Calculated properties

According to a mean-field microkinetic model on optB88-vdW//rev-vdW-DF2 (worse than guessing on published processes), thermal ALD of Ru on Ru(0001) using Ru(DMPD)(EtCp) followed by (CH3)3CNH2 (doses: 10 Pa for 2 s then 100 Pa for 10 s, with 5 s purges, dmpd: 2,4-dimethylpentadienyl) (remark: this model missed its lab check; the model has no sink for the precursor's carbon, so any that stays limits growth; no growth of Ru, with solid C favoured; that may be false, as this functional puts deposition too far uphill) has a net Ru growth per cycle (100 °C) of 0.00 atoms/nm², a net Ru growth per cycle (200 °C) of 0.00 atoms/nm², a net Ru growth per cycle (300 °C) of 0.00 atoms/nm² and a net Ru growth per cycle (400 °C) of 0.00 atoms/nm².